Calculated properties

Calculations on the reaction Si2H6(g) → SiH3* + SiH3* (dissociative adsorption) at the two atoms of one dimer (bare As and bare As) on clean GaAs(001) with the c(4×4)β reconstruction (the dimer is the middle one of its block, 1.28 nm² cell) with r2SCAN+rVV10 yield a zero-point correction to E_a from the adsorbed state of -0.02 eV, a difference in zero-point energy between the transition state and the separated reactants of 0.01 eV and a ΔE_ZPE of adsorption, prior to reaction of 0.03 eV.